e + CH₂FCF₃ → CH₂F + CF₃+ + 2e (dissociative ionization, gas phase), parent molecule: 1,1,1,2-tetrafluoroethane by PBE0-D3(BJ)//ωB97X-D3(BJ) => 0 K thermochemical threshold energy 13.04 eV